- Σ7 (21-30)[0001] symmetric tilt grain boundary in AlB2-type TiB2: r²SCAN closest B-B approach 1.66 Å, nearest-neighbour B–Ti spacing (minimum) 2.19 Å, closest Ti-Ti approach 2.68 Å
- Ni4B3 (space group Pnma): rev-vdW-DF2 nearest-neighbour B-B distance 1.782 Å, nearest B–Ni separation 2.022 Å, nearest-neighbour Ni-Ni distance 2.450 Å